DFT results

| crystal | case | functional | remark | result |
|---|---|---|---|---|
| interstitial H near the interface of Si3N4 on the polar faces of Al0.25Ga0.75N | defect bound to 1 N at q = +1 and to 1 Si at q = -1, located in amorphous Si3N4 5.4 Å from interface 2 with N-polar (000-1) Al0.25Ga0.75N | HSE | one site in one model; a metastable level; includes a wider rearrangement of the stack; not converged with the cell's size; this method missed its lab check | E_t − E_v (0/-1), Al0.25Ga0.75N 2.18 eV; E_CBM(Al0.25Ga0.75N) − ε(0/-1) 1.54 eV; E_t − E_v (0/-1), a-Si3N4 1.48 eV; CTL (0/-1) depth below the a-Si3N4 CBM 2.96 eV |
| oxygen vacancy near the Al2O3/Al0.25Ga0.75N(0001) interface | a-Al2O3/Al0.25Ga0.75N(0001) Ga-face, interface 1, 4.8 Å into the a-Al2O3, site bonded to 3 Al | TASK | one site in one model; the same calculation in HSE06 missed its lab check | E_t − E_v (+1/0), Al0.25Ga0.75N 2.29 eV |